| Formula | Space group | System | Theory | Calculated band gap [eV] | experiment |
|---|---|---|---|---|---|
| GdLa2O3 | - | (10-10)-cut slab, roughly 9 angstroms thick, using the ordered phase's crystallographic axes | PBEsol | 0.00 | - |
| As2BIn3Sb2 | Cm | (010) facet, film 8.4 angstroms in thickness | PBEsol | 0.67 | - |
| Ba3CuIn | C2/m | (010) facet, film 8.6 angstroms in thickness | HSEsol | 0.00 | - |
| KNa2P | Fm-3m | (110) facet, film 12.7 angstroms in thickness | r2SCAN | 0.78 | - |
| ordered Ba0.5Sr0.5Au2 | Immm | - | PBEsol | 0.00 | - |
| Li2Na3O5Sb | Cm | - | PBEsol | 2.16 | - |
| AlAuNiZr | P-3m1 | (10-10) facet, film 3.7 angstroms in thickness | HISS+SOC | 0.00 | - |
| SnTi5 | - | (100)-cut slab, thickness ≈ 8 Å, Nb substituted for the outermost Ti | HSE06 | 0.00 | - |
| Ge3SiTiW | C2 | - | r²SCAN+SOC | 0.00 | - |
| Sc4Ga2O | I4/mmm | (100) surface, 4.2 Å film | HSE06 | 0.42 | - |
| MoNb2V | Fm-3m | (110) facet, film 11.2 angstroms in thickness | HSE06 | 0.00 | - |
| Cu4MnSe4 | I-42m | (001) facet, film 16.7 angstroms in thickness | PBEsol | 0.00 | - |
| Pd2Pt8Rh | C2/m | (100) facet, film 20.3 angstroms in thickness | HSE12s | 0.00 | - |
| Nb4GaSb2 | I4/mcm | - | HISS | 0.00 | - |
| NiIn3 | P42/mnm | (100) surface, 10.1 Å film | HSEsol | 0.00 | - |
| AgCu3 | P4/nmm | - | r2SCAN | 0.00 | - |
| Pd2Te | - | (001)-cut slab, thickness ≈ 12 Å, Ag substituted for the outermost Pd | PBEsol | 0.00 | - |
| I2Se2Zr | C2/m | isolated sheet, 2-layer slab | HSE06+D3 | 2.11 | - |
| InSn | P-6m2 | (11-20) surface, 4.9 Å film | HSE12 | 0.00 | bulk InSn (phase not stated): band gap = 0 eV (a metal, no gap) |
| AlCu5 | - | (10-10)-cut slab, ~8 Å slab cut parallel to the {11-20} planes of the hexagonal parent structure | PBEsol | 0.00 | - |
| AuC2Hf4Zn | P-6m2 | (11-20) facet, film 8.1 angstroms in thickness | HSE06 | 0.00 | - |
| Y2ZnSn | P21/m | (010) surface, 8.4 Å film | HSE06 | 0.00 | - |
| LaNbMnGe2 | I-4m2 | - | rev-vdW-DF2 | 0.00 | - |
| Ru3Rh3Co | R3m | (11-20) surface, 4.0 Å film | SOGGA | 0.00 | - |